compound; case; method; remark; electric quadrupole interaction constant C_Q(⁶⁷Zn) [MHz]
In-Zn-O in the amorphous phase (In:Zn at. ratio 1:2); "Zn atom (bonded to 4 O; 3.56 Å from the defect) at an O vacancy (charge +2; the missing O was bonded to 1 In and 3 Zn; nearest metals Zn at 2.3 Å, In at 2.4 Å, Zn at 2.8 Å, Zn at 2.9 Å and Zn at 3.0 Å)"; HSE06 on r2SCAN geometries; "such values missed their lab check; a learned potential made the glass; the sign means little, as η is near 1"; 21.4